DFT results

## a-HfO₂ on a-Al₂O₃, model's 32 Al atoms bonded to five O in the amorphous Al2O3 in a stack
PBEsol on HSE06 geometries results
remark: atoms' shifts narrowly missed their lab check; one small model of the interface; the frozen core made Al's shifts 12% off in test molecules
mean initial-state Al 2p binding-energy shift (relative to the mean line inside the amorphous Al2O3): 0.11 eV
lowest initial-state Al 2p binding-energy shift (relative to the mean line inside the amorphous Al2O3): -0.44 eV
highest initial-state Al 2p binding-energy shift (relative to the mean line inside the amorphous Al2O3): 0.76 eV

## orthorhombic-phase (100) Hf₀.₅Zr₀.₅O₂ on top of a-Al₂O₃, model's 28 Al atoms bonded to four O in the amorphous Al2O3 in a stack
PBEsol on HSE06 geometries results
remark: atoms' shifts narrowly missed their lab check; one small model of the interface; the alloy is an ordered stand-in; the frozen core made Al's shifts 12% off in test molecules
mean initial-state Al 2p binding-energy shift (relative to the mean line inside the amorphous Al2O3): -0.02 eV
lowest initial-state Al 2p binding-energy shift (relative to the mean line inside the amorphous Al2O3): -0.65 eV
highest initial-state Al 2p binding-energy shift (relative to the mean line inside the amorphous Al2O3): 0.65 eV